Relaxed structures from a DFT study of W substituting for Al at the coincidence interface of Al-terminated θ-CuAl2(001) with Ti(0001)

They can include metastable forms and reference structures, such as a clean host or a free molecule. Learned potentials proposed many of the starting structures, and made any amorphous part.

A slab (Al59Cu30Ti60W, net moment 1.2 μB), relaxed in r2SCAN with the first 33 atoms held:
150
Lattice="6.0007 6.0007 0 -12.0015 6.0007 0 0 0 32.61" pbc="T T F"
Ti -7.492 8.605 13.248
Ti 0.922 6.165 13.272
Ti -0.301 1.353 13.446
Ti -3.84 4.972 13.382
Ti 3.599 5.186 13.503
Ti -0.138 8.637 13.491
Ti -2.746 9.723 13.536
Ti -0.957 4.064 13.693
Ti -9.323 6.45 13.74
Ti -4.796 7.582 13.754
Ti 1.766 3.114 14.02
Ti -6.548 5.341 14.112
Ti -2.065 6.854 14.126
Ti -3.009 1.9 14.181
Ti -5.499 10.45 14.173
Cu -2.578 4.207 15.581
Cu 0.561 7.338 15.555
Cu -8.02 9.751 15.587
Al -4.906 3.702 15.719
Cu -11.01 6.674 15.705
Al -6.831 7.6 15.739
Al 1.985 5.353 15.826
Al -0.518 2.738 15.978
Al -9.131 5.097 15.972
Al 4.624 6.164 15.962
Al -4.099 6.186 16.127
Cu -3.94 8.69 16.074
Al -1.425 8.85 16.081
Al -0.828 5.589 16.41
Cu -6.556 5.29 16.787
Al -9.556 8.259 16.788
Al -5.887 10.033 16.922
Al -3.26 1.994 16.977
W -1.429 2.73 5.29
Ti 1.245 1.935 6.51
Ti 0.463 4.539 6.508
Ti -2.079 5.184 6.527
Ti 2.736 6.822 6.543
Ti -3.904 3.379 6.576
Ti -7.042 4.261 6.642
Ti 5.48 6.069 6.657
Ti -7.736 7.141 6.666
Ti -3.005 8.269 6.682
Ti -5.878 9.116 6.673
Ti -9.685 4.941 7.01
Ti 3.448 3.788 7.081
Ti -4.862 6.101 7.093
Ti -0.095 7.318 7.1
Ti -1.291 2.553 7.596
Ti -5.765 3.34 8.858
Ti 1.516 3.357 8.937
Ti 3.887 5.727 8.905
Ti -6.86 5.793 8.928
Ti -9.39 6.887 8.858
Ti -2.114 6.987 8.91
Ti -4.588 8.082 8.923
Ti -5.632 10.601 8.962
Ti -3.366 2.163 9.116
Ti -0.92 4.611 9.091
Ti 1.246 5.982 9.152
Ti -7.232 8.453 9.214
Ti -2.443 9.65 9.183
Ti -3.586 4.806 9.306
Ti 0.031 1.183 9.482
Ti -0.236 7.482 10.912
Ti 3.328 3.926 10.992
Ti -1.499 2.755 11.18
Ti -9.845 5.088 11.161
Ti -5.059 6.311 11.165
Ti -6.705 4.165 11.439
Ti 2.969 6.602 11.438
Ti 0.719 4.22 11.506
Ti -1.801 5.418 11.526
Ti -7.691 6.636 11.468
Ti -10.178 7.735 11.505
Ti -5.415 8.968 11.467
Ti -4.175 3.042 11.576
Ti -2.906 7.888 11.579
Ti -6.51 11.392 11.562
Cu 3.4 4.487 17.825
Cu -5.539 7.424 17.819
Cu 0.264 1.404 17.893
Cu -2.71 4.45 17.91
Cu 0.331 7.381 17.906
Cu -2.441 10.132 17.978
Al -9.607 6.302 18.854
Al -7.693 8.312 18.954
Al -4.695 3.416 19.137
Al 1.292 3.472 19.07
Al -3.658 6.412 19.107
Al -4.543 9.352 19.104
Al -1.657 2.406 19.15
Al -6.589 5.375 19.226
Al -0.639 5.373 19.174
Al 2.384 6.407 19.162
Al -1.678 8.227 19.235
Al -6.54 11.33 19.176
Cu 3.379 4.375 20.243
Cu 0.388 1.386 20.264
Cu -8.641 4.406 20.314
Cu -2.664 4.4 20.315
Cu -5.669 7.436 20.266
Cu 0.378 7.388 20.331
Al -3.595 2.353 21.521
Al 2.378 2.381 21.47
Al -6.59 3.435 21.523
Al -0.601 3.454 21.501
Al 1.309 5.346 21.513
Al -10.675 5.36 21.464
Al -4.707 5.363 21.491
Al -1.677 6.439 21.545
Al 4.316 6.441 21.48
Al -7.719 6.473 21.497
Al -3.592 8.335 21.523
Al -6.602 9.452 21.462
Cu 0.351 1.381 22.673
Cu -8.65 4.399 22.685
Cu -2.66 4.406 22.718
Cu 3.367 4.409 22.674
Cu -5.653 7.41 22.665
Cu 0.368 7.402 22.754
Al -1.683 2.33 23.82
Al 1.298 3.444 23.839
Al -6.591 5.358 23.836
Al -9.603 6.46 23.839
Al -7.706 8.364 23.831
Al -4.745 9.499 23.813
Al -4.681 3.436 23.944
Al -0.601 5.354 23.916
Al 2.423 6.431 23.859
Al -3.601 6.486 23.856
Al -1.691 8.367 23.889
Al 5.325 5.417 23.965
Cu 0.362 1.419 25.123
Cu -8.668 4.423 25.128
Cu 3.317 4.384 25.133
Cu -5.668 7.438 25.112
Cu -2.671 4.418 25.174
Cu 0.386 7.417 25.238
Al -3.293 2.108 26.028
Al -0.621 3.43 26.146
Al -6.582 3.544 26.115
Al 1.242 5.258 26.118
Al -4.751 5.387 26.103
Al -7.728 6.494 26.093
Al -1.77 6.527 26.13
Al -9.594 8.337 26.14
Al -3.632 8.384 26.111
Al -6.599 9.493 26.099
Al -4.746 11.326 26.091

A slab (Al60Cu30Ti60, net moment 7.1 μB), relaxed in r2SCAN with the first 33 atoms held:
150
Lattice="6.0007 6.0007 0 -12.0015 6.0007 0 0 0 32.61" pbc="T T F"
Ti -7.492 8.605 13.248
Ti 0.922 6.165 13.272
Ti -0.301 1.353 13.446
Ti -3.84 4.972 13.382
Ti 3.599 5.186 13.503
Ti -0.138 8.637 13.491
Ti -2.746 9.723 13.536
Ti -0.957 4.064 13.693
Ti -9.323 6.45 13.74
Ti -4.796 7.582 13.754
Ti 1.766 3.114 14.02
Ti -6.548 5.341 14.112
Ti -2.065 6.854 14.126
Ti -3.009 1.9 14.181
Ti -5.499 10.45 14.173
Cu -2.578 4.207 15.581
Cu 0.561 7.338 15.555
Cu -8.02 9.751 15.587
Al -4.906 3.702 15.719
Cu -11.01 6.674 15.705
Al -6.831 7.6 15.739
Al 1.985 5.353 15.826
Al -0.518 2.738 15.978
Al -9.131 5.097 15.972
Al 4.624 6.164 15.962
Al -4.099 6.186 16.127
Cu -3.94 8.69 16.074
Al -1.425 8.85 16.081
Al -0.828 5.589 16.41
Cu -6.556 5.29 16.787
Al -9.556 8.259 16.788
Al -5.887 10.033 16.922
Al -3.26 1.994 16.977
Ti 2.548 6.608 6.649
Ti 1.294 1.771 6.667
Ti -4.22 3.488 6.73
Ti -7.122 4.25 6.652
Ti 0.611 4.628 6.678
Ti -2.312 5.426 6.732
Ti 5.493 5.897 6.689
Ti -7.788 7.094 6.731
Ti -2.971 8.304 6.743
Ti -5.885 9.051 6.721
Ti -1.355 2.514 7.016
Ti -9.738 4.933 7.044
Ti 3.455 3.714 7.059
Ti -4.964 6.123 7.051
Ti -0.179 7.316 7.051
Ti -3.274 2.201 8.946
Ti -5.847 3.266 8.895
Ti 1.527 3.348 8.922
Ti -1.036 4.425 8.92
Ti 3.818 5.661 8.873
Ti -9.429 6.83 8.934
Ti -4.623 8.036 8.946
Ti -6.868 5.779 8.97
Ti -2.102 6.973 8.979
Ti -5.645 10.601 8.989
Ti 1.13 6.023 9.12
Ti -2.52 9.666 9.23
Ti -0.109 1.278 9.262
Ti -3.711 4.854 9.29
Ti -7.274 8.449 9.255
Ti -0.287 7.464 10.991
Ti 3.284 3.904 11.055
Ti -5.102 6.307 11.226
Ti -1.528 2.688 11.258
Ti -9.895 5.067 11.26
Ti -6.74 4.153 11.436
Ti 0.66 4.229 11.448
Ti 2.889 6.584 11.359
Ti 1.723 1.724 11.474
Ti -4.202 3.042 11.514
Ti -1.853 5.361 11.462
Ti 5.439 5.452 11.505
Ti -7.745 6.636 11.473
Ti -5.466 8.978 11.464
Ti -2.942 7.864 11.585
Cu 3.398 4.487 17.821
Cu -5.543 7.425 17.824
Cu 0.266 1.408 17.89
Cu -2.716 4.456 17.905
Cu 0.332 7.377 17.901
Cu -2.448 10.141 17.983
Al -9.604 6.313 18.861
Al -7.692 8.318 18.951
Al -1.661 2.409 19.135
Al -4.707 3.425 19.104
Al 1.291 3.476 19.062
Al -3.661 6.419 19.105
Al 2.391 6.408 19.147
Al -4.551 9.36 19.105
Al -6.598 5.391 19.228
Al -0.645 5.374 19.163
Al -1.685 8.232 19.22
Al -6.547 11.336 19.164
Cu 3.378 4.375 20.234
Cu 0.384 1.389 20.256
Cu -8.647 4.409 20.324
Cu -2.673 4.399 20.296
Cu -5.668 7.442 20.277
Cu 0.376 7.394 20.309
Al -9.617 8.376 21.445
Al -3.599 2.358 21.491
Al -6.6 3.446 21.512
Al -0.606 3.459 21.48
Al 1.302 5.345 21.485
Al -10.675 5.37 21.466
Al -4.714 5.376 21.483
Al -1.692 6.448 21.504
Al 4.312 6.445 21.463
Al -7.715 6.472 21.502
Al -3.604 8.348 21.523
Al -6.612 9.448 21.462
Cu 0.347 1.404 22.658
Cu -8.653 4.406 22.708
Cu -2.663 4.415 22.687
Cu 3.351 4.413 22.66
Cu -5.659 7.416 22.694
Cu 0.355 7.404 22.711
Al -1.71 2.351 23.833
Al 1.306 3.451 23.832
Al -7.713 8.369 23.85
Al -6.6 11.353 23.832
Al -4.712 3.466 23.863
Al -6.603 5.37 23.868
Al -0.597 5.351 23.86
Al -9.604 6.467 23.851
Al -3.6 6.474 23.857
Al 2.403 6.452 23.854
Al -1.697 8.359 23.884
Al -4.709 9.467 23.868
Cu 0.348 1.405 25.114
Cu -2.655 4.409 25.133
Cu 3.345 4.41 25.132
Cu -8.657 4.411 25.166
Cu -5.662 7.423 25.155
Cu 0.354 7.406 25.168
Al -3.547 2.317 26.079
Al -6.551 3.514 26.1
Al -0.584 3.47 26.079
Al 1.256 5.298 26.081
Al -4.722 5.353 26.1
Al -7.754 6.513 26.092
Al -1.733 6.477 26.104
Al 4.283 6.48 26.08
Al -9.597 8.347 26.1
Al -3.568 8.315 26.1
Al -6.582 9.51 26.093
Al -4.741 11.337 26.091

A slab (Al59Cu30Ti60W, net moment 6.4 μB), relaxed in r2SCAN with the first 33 atoms held:
150
Lattice="6.0007 6.0007 0 -12.0015 6.0007 0 0 0 32.61" pbc="T T F"
Ti -7.492 8.605 13.248
Ti 0.922 6.165 13.272
Ti -0.301 1.353 13.446
Ti -3.84 4.972 13.382
Ti 3.599 5.186 13.503
Ti -0.138 8.637 13.491
Ti -2.746 9.723 13.536
Ti -0.957 4.064 13.693
Ti -9.323 6.45 13.74
Ti -4.796 7.582 13.754
Ti 1.766 3.114 14.02
Ti -6.548 5.341 14.112
Ti -2.065 6.854 14.126
Ti -3.009 1.9 14.181
Ti -5.499 10.45 14.173
Cu -2.578 4.207 15.581
Cu 0.561 7.338 15.555
Cu -8.02 9.751 15.587
Al -4.906 3.702 15.719
Cu -11.01 6.674 15.705
Al -6.831 7.6 15.739
Al 1.985 5.353 15.826
Al -0.518 2.738 15.978
Al -9.131 5.097 15.972
Al 4.624 6.164 15.962
Al -4.099 6.186 16.127
Cu -3.94 8.69 16.074
Al -1.425 8.85 16.081
Al -0.828 5.589 16.41
Cu -6.556 5.29 16.787
Al -9.556 8.259 16.788
Al -5.887 10.033 16.922
Al -3.26 1.994 16.977
Ti -2.152 5.578 6.501
Ti -7.037 4.196 6.625
Ti 2.477 6.78 6.649
Ti 1.299 1.803 6.701
Ti 0.707 4.709 6.694
Ti 5.413 5.878 6.684
Ti -7.882 7.081 6.691
Ti -3.024 8.297 6.705
Ti -5.912 8.976 6.737
Ti -3.991 3.596 6.789
Ti -1.341 2.507 7.037
Ti -9.729 4.928 7.021
Ti 3.45 3.722 7.109
Ti -0.163 7.313 7.094
Ti -4.893 6.174 7.16
Ti -5.764 3.295 8.896
Ti -1.035 4.47 8.865
Ti 3.783 5.667 8.858
Ti -6.857 5.79 8.935
Ti -9.433 6.827 8.949
Ti -3.253 2.195 9.021
Ti 1.504 3.341 8.954
Ti -2.108 6.992 8.965
Ti -4.589 8.091 8.999
Ti -5.669 10.604 8.95
Ti 1.141 6.02 9.184
Ti -2.457 9.675 9.192
Ti -0.115 1.259 9.263
Ti -3.658 4.854 9.348
Ti -7.257 8.428 9.251
Ti 3.293 3.9 11.037
Ti -0.284 7.496 10.978
Ti -1.502 2.715 11.234
Ti -9.887 5.05 11.232
Ti -5.097 6.322 11.204
Ti -6.717 4.165 11.437
Ti 2.922 6.586 11.38
Ti 0.68 4.221 11.469
Ti -1.819 5.38 11.458
Ti -7.74 6.628 11.468
Ti -10.269 7.714 11.486
Ti -5.463 8.985 11.487
Ti -6.549 11.445 11.509
Ti -4.185 3.03 11.55
Ti -2.935 7.878 11.587
Cu 3.373 4.496 17.83
Cu -5.551 7.455 17.824
Cu 0.255 1.429 17.902
Cu -2.773 4.471 17.882
Cu 0.292 7.433 17.88
Cu -2.467 10.137 17.988
Al -9.626 6.337 18.887
Al -7.716 8.339 18.976
Al -4.78 3.485 19.052
Al 1.248 3.512 19.065
Al -0.704 5.424 19.14
Al -3.687 6.432 19.11
Al -4.582 9.387 19.142
Al -1.69 2.43 19.16
Al -6.675 5.476 19.219
Al 2.361 6.431 19.163
Al -6.573 11.359 19.167
Al -1.718 8.232 19.26
Cu 3.333 4.396 20.246
Cu 0.351 1.432 20.27
Cu -8.67 4.426 20.336
Cu -2.729 4.413 20.263
Cu 0.365 7.442 20.275
Cu -5.687 7.465 20.292
Al 2.375 2.376 21.449
Al -3.623 2.374 21.458
Al -6.619 3.476 21.505
Al -0.651 3.529 21.525
Al -10.69 5.373 21.466
Al -4.749 5.397 21.472
Al 1.235 5.387 21.525
Al -1.647 6.399 21.541
Al -7.722 6.476 21.544
Al 4.293 6.458 21.48
Al -3.59 8.323 21.532
Al -6.614 9.459 21.464
Cu 0.334 1.38 22.654
Cu -8.661 4.386 22.729
Cu -2.756 4.398 22.656
Cu 3.366 4.419 22.655
Cu -5.647 7.416 22.72
Cu 0.37 7.483 22.677
Al -1.691 2.424 23.833
Al 1.287 3.455 23.827
W -0.549 5.291 23.803
Al -6.589 11.332 23.846
Al -4.741 3.481 23.862
Al -6.629 5.385 23.929
Al -3.558 6.436 23.863
Al 2.331 6.43 23.854
Al -9.621 6.473 23.851
Al -1.661 8.305 23.875
Al -7.719 8.381 23.85
Al -4.698 9.445 23.902
Cu 0.33 1.371 25.116
Cu -2.684 4.383 25.137
Cu 3.369 4.416 25.134
Cu -8.643 4.41 25.19
Cu -5.657 7.398 25.19
Cu 0.381 7.422 25.164
Al -1.672 6.423 26.039
Al -3.614 2.381 26.141
Al -6.562 3.477 26.126
Al -0.574 3.471 26.067
Al -4.735 5.311 26.114
Al 1.244 5.281 26.068
Al 4.219 6.534 26.055
Al -7.884 6.639 26.078
Al -3.51 8.263 26.091
Al -6.565 9.491 26.121
Al -4.733 11.315 26.116
Al 2.242 2.493 26.209
